DFT results

[r2SCAN+rVV10] BCl3 adsorbed on the clean GaN(10-10) surface, adsorbed as the whole molecule, 1.01 per square nanometre (remark: not checked against measurements; at best metastable, as a reacted form is lower in r2SCAN+rVV10): adsorbate binding energy E_b (more negative = stronger binding) = -0.65 eV
[PBE0-D3(BJ) on r2SCAN+rVV10 geometries] a-Al2O3, reaction Al-O + NH3 → Al-NH2 + H-O of one molecule with one Al-O bond, for cleavage of one 1.88 Å bond selected for a low transition-state energy, where the attacked Al has 5 O neighbors and the departing O has 3 Al neighbors, with angles of 94° and 131° to the bond at that O (remark: the same calculation in r2SCAN+rVV10 missed its lab check on reaction energies; a learned potential made the glass; other bonds change too; the search is unsure in glasses with a metal; the attacked bond doesn't fully break): net reaction energy E_rxn (reference: molecule in vacuum and empty glass matrix, negative values favorable) = 0.03 eV
[ωB97M(2)//PBE0-D3(BJ)] gas-phase reaction [BH2(OEt)]2 → 2 BH2(OEt) (remark: not checked against measurements): reaction enthalpy for dissociation at 298 K = 48.5 kJ mol⁻¹
[RPBE] Al-site P at the commensurate Al3Sc(111)/TaN(0001) heterointerface, with TaN in the WC structure type and Ta-terminated, interfacial solute density of one atom per 0.87 nm², 1:4 surface cells in coincidence at 0°, TaN side strained by -1.6% and -1.6% (remark: the same calculation in r2SCAN missed its lab check; an idealized interface, with no sites tried inside the TaN; the conductor would break within itself first): change in Griffith work of interfacial separation per solute atom (Rice-Wang, negative if embrittling), solute on the TaN fracture surface = -1.33 eV
[TASK] Ni2Ga3 (P-3m1) (remark: not checked against measurements): Sharvin conductance per unit area through the (0001) plane = 0.459 ×10¹⁵ S/m², Sharvin conductance per unit area through the (10-10) plane = 0.601 ×10¹⁵ S/m², Sharvin conductance per unit area through the (11-20) plane = 0.590 ×10¹⁵ S/m², Sharvin conductance per unit area through the (10-11) plane = 0.569 ×10¹⁵ S/m², direction-averaged specific Sharvin conductance = 0.557 ×10¹⁵ S/m²
[ωB97M-V/SMD//B3LYP-D4] Ge(OH)3-OGe(OH)3 (GeO2 cluster model) + H2O at TS1 of aqueous Ge-O bond cleavage, 3 further explicit waters, in pure water, associative path; at this point: Ge-O forms: WBI of the Ge–O bond to the leaving group = 0.70, IAO charge on the central Ge atom = 1.74 e, IAO charge on the leaving O = -0.93 e, WBI(Ge–O, forming) = 0.22
[scalar-relativistic r2SCAN] single gas-phase pair of neutral Br and Cd atoms, lowest of the calculated electronic states: highest occupied molecular orbital energy at a separation of 0.3 Å = -2.10 eV, highest occupied molecular orbital energy at a separation of 0.35 Å = -2.33 eV, highest occupied molecular orbital energy at a separation of 0.4 Å = -1.11 eV, highest occupied molecular orbital energy at a separation of 0.45 Å = -2.95 eV, highest occupied molecular orbital energy at a separation of 0.5 Å = -3.10 eV, highest occupied molecular orbital energy at a separation of 0.6 Å = -2.98 eV
[r2SCAN on r2SCAN+rVV10 geometries] hydroxyl-terminated wurtzite ZnO(0001) with bridging OH at a surface density of 5.6 nm⁻², Cl atom (bonded to Mo, and to Zn of the surface; Cl-Mo 2.69 Å, Cl-surface Zn 2.34 Å) of intact adsorbed MoO2Cl2, areal coverage of 0.92 per square nanometer (remark: the slab has an unscreened polarization field; partly dissociated, with a bond stretched by over 18%; a bond of the surface opens): Bader atomic charge q(Cl) in the electronic ground state = -0.65 e, Bader charge on core-ionised Cl, counting the hole's positive charge = 0.03 e, screening electrons gained by the adsorbate with the core hole (Bader count, which overstates charge transfer) = 0.22
[HSE06 on r2SCAN geometries] a-In–Ga–Zn–O with cation ratio In:Ga:Zn = 2:3:1, O atom (bonded to 3 Ga; 2.97 Å from the defect) at interstitial H (charge -1; as a hydroxyl; nearest metals Ga at 2.5 Å, In at 2.5 Å, Ga at 2.6 Å, Ga at 3.0 Å and Ga at 3.0 Å) (remark: such values missed their lab check; a learned potential made the glass; it may ionize in a larger cell; metals trap two of the electrons, and in HSE06 such forms are almost never as stable as charge +1): ¹⁷O NMR quadrupolar coupling parameter C_Q = 6.28 MHz
[optB88-vdW//rev-vdW-DF2] the reaction RhCp(CO)2* → Rh(cyclo[CCHCHCHCH])(CO)2* + H* on Si-terminated MnP-type RhSi(011) (axes b < a < c) (remark: the same calculation in rev-vdW-DF2 missed its lab check): barrier height from the adsorbed reactant to the transition state = 1.45 eV, E_TS relative to the gas-phase reactant = -0.56 eV
[PBEsol ΔSCF on r2SCAN+rVV10 geometries] OH-terminated amorphous SiO2 (4.1 OH nm⁻²), surface O atom (bonded to Si, and to Sn of the adsorbate; 0.4 Å below the adsorbate-free surface's top heavy atom) beside reacted Sn(NMe2)4 (turned into C8H25N4Sn (with H from the slab, on O)), areal coverage of 0.69 per square nanometer (remark: its lab check passed, but had no case like this; one small patch, and a learned potential made the glass; the surface is metastable, as it has a lower form; other products may be lower): O 1s binding energy (referenced to the vacuum level of the adsorbate-free surface, calibrated to one measured line) = 536.40 eV, ΔE_B(O 1s) relative to the substrate line = -1.76 eV
[r2SCAN] wurtzite GaN with Sc on 25% of the cation sites, (0001) film at +1% biaxial strain, one quasi-random Ga36Sc12N48 cell, single domain (remark: not checked against measurements): piezoelectric modulus e33 = 1.71 C m⁻², piezoelectric modulus e31 = -0.43 C m⁻², piezoelectric modulus e15 = -0.19 C m⁻², effective e31 of a clamped film = -1.20 C m⁻²
[ωB97M-V//ωB97X-D3(BJ)] RhFCl2 → RhFCl + Cl (gas phase) (remark: not checked against measurements): bond dissociation energy (BDE) at 0 K = 1.87 eV
[ωB97M-V//r2SCAN+rVV10] tBuOH adsorbed on hydroxylated anatase TiO2(001), with 4.7 terminal OH per nm², adsorbed as the whole molecule, 0.78 per square nanometre (remark: not checked against measurements; the real surface's reconstruction is left out): adsorbate binding energy E_b (more negative = stronger binding) = -0.81 eV
[HISS] Cl on O's site in amorphous InGaZnO4 of low density (4.75 g/cm³), at an O site originally bonded to Ga at 1.82 Å, In at 2.06 Å, In at 2.11 Å, Fermi level at the conduction band minimum, against ½Cl2 and ½O2 (remark: a learned potential made the glass; not checked against measurements; one site in one model; a lower form of another sort isn't counted): defect formation energy E^f[X^q] for q = +1 = 2.56 eV
[PBE0-D3(BJ)//ωB97X-D3(BJ)] intermediate of the gas-phase ligand exchange Rh(Me-amd)(CO)2 + BH3 → RhH(CO)2 + BH2N(C(CH3)(NCH3))(CH3), singlet, with both the old and the new bonds; Me-amd: N,N'-dimethylacetamidinate (remark: not checked against measurements): enthalpy minus the summed enthalpies of the isolated reactants, all at 298 K = -239.9 kJ mol⁻¹
[rev-vdW-DF2] S in place of one Ta atom 1.2 Å below the Si-terminated TaSi2(10-12) surface, S relaxes off the site (remark: metastable, as the impurity lies lower away from the site): height of S relative to the top atomic plane of the clean surface = 0.17 Å, off-centre displacement of the sulfur atom = 1.95 Å, distance between S and the closest Si atom = 2.25 Å, distance between S and the closest Ta atom = 2.58 Å, Bader charge on S = -0.92 e, maximum relaxation distance of any host atom = 1.14 Å
[r2SCAN] beta-Si3N4, boron substituting for silicon (B_Si), charge -1, atom: N with 1 B at 1.62 Å and 2 Si at 1.72 Å, 1.6 Å from the defect: ground-state q_Bader(N) = -2.26 e, N Bader charge variation ΔQ with respect to the perfect lattice = 0.05 e
[LAK on r2SCAN geometries] amorphous In-Ga-Zn oxide (In:Ga:Zn = 1:2:1), O atom (neighbours Ga at 1.83 Å (which has 4 O), Ga at 1.85 Å (4 O), Zn at 1.99 Å (4 O); 3.11 Å from the defect) at an O vacancy (charge +2; the missing O was bonded to 3 Ga; nearest metals Ga at 2.5 Å, Ga at 2.6 Å, Ga at 2.8 Å, Zn at 3.5 Å and Ga at 3.6 Å) (remark: such values missed their lab check; a learned potential made the glass; includes a lasting rearrangement of the glass): ¹⁷O NMR quadrupolar coupling parameter C_Q = 4.97 MHz, quadrupolar asymmetry parameter η_Q = 0.36
[r2SCAN+rVV10] Gd,Ta co-doped antipolar orthorhombic Pbca HfO2 with 3.12% Gd and 3.12% Ta on the cation sites, no applied stress, one SQS realization with cell contents Hf30GdTaO64 (remark: not checked against measurements): energy above the polar orthorhombic phase (Pca2_1) = -20.1 meV per formula unit
[ωB97M-V//r2SCAN+rVV10] AlEt3 adsorbed on Si(100)-(2×1), with one Cl on each dimer atom, coverage 0.85 per nm², reacted: split into AlC4H10Cl (with Cl from the surface, unbound) and C2H5 (on Si), 1 Al-C bond opened (remark: not checked against measurements; counts from the monomer, though the vapour can be largely dimers; other products may be lower): reactive chemisorption energy, gas-phase reference (negative = exothermic) = -1.81 eV
[scalar-relativistic ωB97M-V] single gas-phase pair of neutral B and Nb atoms, lowest-energy state found, with respect to the isolated atoms (remark: not checked against measurements): interatomic potential at 1.5 Å = -0.946 eV, interatomic potential at 1.6 Å = -2.023 eV
[HSE06 on r2SCAN+rVV10 geometries] HfO2 + 12.5 at.% La (cation basis), orthorhombic Pbca, antipolar, with 3.12% of O sites empty to balance the dopant charge, no applied stress, one SQS realization with cell contents Hf28La4O62 (remark: not checked against measurements): top of the occupied states relative to that of the polar Pca2_1 phase, anion-aligned = -0.15 eV, conduction band minimum relative to that of the polar Pca21 phase (aligned at the anions) = -0.32 eV
[B2GP-PLYP-D3(BJ)//ωB97X-D3(BJ)] gas-phase DEA reaction GeH3(NH2) + e⁻ → GeH2(NH2) + H⁻ (remark: not checked against measurements): thermodynamic threshold energy at 0 K = 2.86 eV